First-principles data

Heusler LiRhGa2 by r²SCAN → calculated density 7.64 g/cm³, atomisation energy per atom 3.75 eV per atom, Fermi-level density of states 0.34 per eV per atom
Rb2CuMoF6 (Fm-3m) by GGA-PBE → largest atomic magnetic moment 1.71 μ_B, magnetisation μ_0M 0.00 T, FM stabilisation energy against the most favourable competing order -1 meV per magnetic atom
gallium triiodide (P63/mmc) by HSE06+D3 → calculated direct band gap 2.76 eV, calculated density 3.46 g/cm³, formation energy with respect to competing phases 203 meV/atom [experiment: GaI3 (monoclinic, P21/c): density = 4.5 g/cm³ (298 K)]
Cs2ZnHfS4 (Fddd) by GGA-PBE → calculated direct band gap 3.07 eV
TiTaB4 (Immm) by r²SCAN → magnetic moment per atom 0.0 μ_B/atom
VMn2Co3As3 (Amm2) by r²SCAN → calculated density 7.83 g/cm³, formation energy with respect to competing phases 49 meV/atom, atomisation energy per atom 4.09 eV per atom, Fermi-level density of states 0.42 per eV per atom
MnBrCl (Pmn21) by HSE → magnetic moment per atom 0.0 μ_B/atom
KNaPt3Cu (R3m) by r²SCAN → volume per atom 18 Å³ per atom
D03 LaMg3 by r²SCAN → G-modulus 29 GPa, elastic modulus 70 GPa
Na2BeSiO4 (Pmn21) by r²SCAN → formation energy per atom -2.6 eV per atom
Mn2FeTaO6 (R3) by r²SCAN → formation energy per atom -2.3 eV per atom
Fe3V5O12 (R3) by r2SCAN+U → formation energy per atom -2.2 eV per atom